compound	system	functional	remark	closest F···H contact, F of the molecule to H of the surface [Å]	closest Mo···O contact, Mo of the molecule to O of the surface [Å]	height of the precursor's Mo relative to the undisturbed layer's topmost non-H atom [Å]	q_Bader of the adsorbed molecule [e]
a-Al2O3 with an OH site density of 7.2 sites/nm²	MoF6 adsorbed on a full inhibitor layer of (dimethylamino)trimethylsilane (bound by SiMe3(NMe2) + H* → SiC3H9* + C2H7N; 2.7 per nm²), less one molecule per cell,, in-plane cell area 1.11 nm²	r²SCAN+rVV10	one patch of a glass that a learned potential made; the slab has a lower form	1.69	2.14	-1.4	-0.26